{"formula": "AgBSi", "sg": "P6_3/mmc, hexagonal", "case": "at 7.5 GPa", "xc": "DFT-PBEsol", "lattice constant a [Å]": 3.389, "lattice constant c [Å]": 7.810, "density [g/cm³]": 6.273, "mean distance to the nearest neighbour [Å]": 2.226, "shortest distance from Si to its first shell of neighbours [Å]": 1.957, "longest distance from Si to its first shell of neighbours [Å]": 1.957}
{"formula": "BaSrHf2O6", "sg": "Imm2", "case": "at 10 GPa", "xc": "DFT-r2SCAN", "lattice constant a [Å]": 5.745, "lattice constant b [Å]": 8.082, "lattice constant c [Å]": 5.775, "density [g/cm³]": 8.397, "mean distance to the nearest neighbour [Å]": 2.151, "longest distance from Ba to its first shell of neighbours [Å]": 3.161}
{"formula": "SnSi4C5", "sg": "R3m, rhombohedral", "xc": "DFT-PBE", "lattice constant a [Å]": 3.193, "lattice constant c [Å]": 39.43, "density [g/cm³]": 4.165, "mean distance to the nearest neighbour [Å]": 1.912, "shortest distance from Sn to its first shell of neighbours [Å]": 2.064, "longest distance from Sn to its first shell of neighbours [Å]": 2.215}
{"formula": "tistarite (Ti2O3)", "xc": "DFT-PBEsol", "lattice constant a [Å]": 5.044, "lattice constant c [Å]": 13.89, "density [g/cm³]": 4.679, "mean distance to the nearest neighbour [Å]": 2.000, "measured": "a = 5.15 Å (rhombohedral), density = 4.56 g/cm³"}
{"formula": "Al3B5N8", "sg": "P3m1, trigonal", "case": "at 3 GPa", "xc": "r2SCAN+D3(BJ)", "lattice constant a [Å]": 2.613, "lattice constant c [Å]": 25.63, "density [g/cm³]": 2.708, "mean distance to the nearest neighbour [Å]": 1.621, "shortest distance from Al to its first shell of neighbours [Å]": 1.653, "longest distance from Al to its first shell of neighbours [Å]": 2.022}
{"formula": "NbW2MoSe8", "sg": "P3m1, trigonal", "case": "-3.6% biaxial strain in the (0001) plane", "xc": "PBE+D3(BJ)", "lattice constant a [Å]": 3.195, "lattice constant c [Å]": 25.79, "density [g/cm³]": 8.656, "mean distance to the nearest neighbour [Å]": 2.529, "shortest distance from Mo to its first shell of neighbours [Å]": 2.513, "longest distance from Mo to its first shell of neighbours [Å]": 2.513}
{"formula": "TiNb2TaO8", "sg": "Pm", "case": "+1.2% biaxial strain in the (010) plane", "xc": "DFT-PBE", "lattice constant a [Å]": 4.920, "lattice constant b [Å]": 2.946, "lattice constant c [Å]": 9.862, "density [g/cm³]": 6.305, "mean distance to the nearest neighbour [Å]": 1.991, "shortest distance from O to its first shell of neighbours [Å]": 1.931}
{"formula": "SnSiO4", "sg": "I-4", "case": "-0.5% biaxial strain in the (110) plane", "xc": "DFT-PBEsol", "lattice constant a [Å]": 5.257, "lattice constant c [Å]": 7.711, "density [g/cm³]": 3.285, "mean distance to the nearest neighbour [Å]": 1.686, "shortest distance from O to its first shell of neighbours [Å]": 1.635, "longest distance from O to its first shell of neighbours [Å]": 1.635}
{"formula": "ScZr3Si4", "sg": "Imm2, orthorhombic", "case": "+3% biaxial strain in the (001) plane", "xc": "DFT-PBE", "lattice constant a [Å]": 3.915, "lattice constant b [Å]": 7.726, "lattice constant c [Å]": 9.834, "density [g/cm³]": 4.811, "mean distance to the nearest neighbour [Å]": 2.620, "shortest distance from Sc to its first shell of neighbours [Å]": 2.728}
{"formula": "Sc2GaAl3N6", "sg": "Cm, monoclinic", "case": "+1% biaxial strain in the (100) plane", "xc": "DFT-PBE", "lattice constant a [Å]": 9.488, "lattice constant b [Å]": 4.372, "lattice constant c [Å]": 6.074, "density [g/cm³]": 4.503, "mean distance to the nearest neighbour [Å]": 2.074, "shortest distance from Al to its first shell of neighbours [Å]": 2.007}
{"formula": "CrFeBP", "sg": "Pmn2_1, orthorhombic", "xc": "DFT-PBE", "lattice constant a [Å]": 3.400, "lattice constant b [Å]": 5.514, "lattice constant c [Å]": 4.176, "density [g/cm³]": 6.346, "mean distance to the nearest neighbour [Å]": 2.141}
{"formula": "GaAlSb2", "sg": "R3m, rhombohedral", "xc": "DFT-PBEsol", "lattice constant a [Å]": 4.344, "lattice constant c [Å]": 21.27, "density [g/cm³]": 4.874, "mean distance to the nearest neighbour [Å]": 2.655}
{"formula": "LiAsO3", "sg": "R-3c", "case": "+1.5% biaxial strain in the (0001) plane", "xc": "DFT-PBEsol", "lattice constant a [Å]": 5.192, "lattice constant c [Å]": 14.52, "density [g/cm³]": 3.817, "mean distance to the nearest neighbour [Å]": 1.762, "shortest distance from Li to its first shell of neighbours [Å]": 2.138, "longest distance from Li to its first shell of neighbours [Å]": 2.138, "measured": "unstrained LiAsO3 (C2/c): density = 3.66 g/cm³ (single crystal, pycnometry)"}
{"formula": "Y2InGaO6", "sg": "P-6m2", "case": "-2% biaxial strain in the (0001) plane", "xc": "DFT-PBEsol", "lattice constant a [Å]": 3.518, "lattice constant c [Å]": 12.07, "density [g/cm³]": 5.880, "mean distance to the nearest neighbour [Å]": 2.054, "shortest distance from Ga to its first shell of neighbours [Å]": 1.880, "longest distance from Ga to its first shell of neighbours [Å]": 2.031}
{"formula": "Ge3Si3N8", "sg": "Pm", "case": "+0.75% biaxial strain in the (100) plane", "xc": "DFT-PBEsol", "lattice constant a [Å]": 7.804, "lattice constant b [Å]": 3.018, "lattice constant c [Å]": 7.891, "density [g/cm³]": 4.270, "mean distance to the nearest neighbour [Å]": 1.768, "shortest distance from Ge to its first shell of neighbours [Å]": 1.818}
{"formula": "cubic K2SiF6", "case": "+3% uniaxial strain along [111]", "xc": "DFT-PBEsol", "lattice constant a [Å]": 8.130, "density [g/cm³]": 2.725, "mean distance to the nearest neighbour [Å]": 1.961, "shortest distance from K to its first shell of neighbours [Å]": 2.860, "longest distance from K to its first shell of neighbours [Å]": 2.940, "mean transverse strain [%]": -0.750, "measured": "unstrained K2SiF6 (hieratite, Fm-3m): a = 8.184 Å (X-ray powder diffraction), density = 2.668 g/cm³ (observed)"}